Simulation summary

| compound | space group | method | result |
|---|---|---|---|
| Ti2Nb6Rh | #12 | DFT-r2SCAN | volume 17.1 Å3/atom |
| Ag5ZnSn | #123 | DFT-r2SCAN | CIELAB lightness L* 91; CIELAB a* (+ red, − green) -4; CIELAB b* 23; CIELAB chroma 24 |
| Lu6RuO12 | R-3 | DFT-r2SCAN | volume 12.6 Å3/atom |
| La3Au4Ga2 | C2/m | DFT-r2SCAN | volume 23.7 Å3/atom |
| Sc12Cu6In | #204 | DFT-r2SCAN | B_0 77 GPa |
| LaCu3Zn2 | #63 | DFT-r2SCAN | formation enthalpy -0.24 eV/atom |
| C19H14Cl2O2 | #2 | DFT-HSE06 | calculated minimum direct energy gap 4.46 eV; calculated band gap with SOC 4.45 eV |
| Tl3MgHg2F9 | #164 | DFT-r2SCAN | ⟨q_Bader⟩(Tl) 0.89 e; ⟨q_Bader⟩(Mg) 1.79 e; ⟨q_Bader⟩(Hg) 1.32 e; ⟨q_Bader⟩(F) -0.79 e |